First-principles data

Tl2Y2SnTe5 [R3m]
functional: HSE
theoretical band gap Eg: 0.8 eV

CaCO2(SO4) [C2]
functional: r²SCAN
theoretical band gap Eg: 5.4 eV

Pt2Al2Sn [P63/mmc]
functional: r²SCAN
D_calc: 10.16 g/cc
atomization energy per atom: 5.21 eV atom⁻¹
total DOS at the Fermi energy: 0.313 per eV per atom

BaB2O3F2 [P31m]
functional: r²SCAN
cell volume per atom: 11 Å³ per atom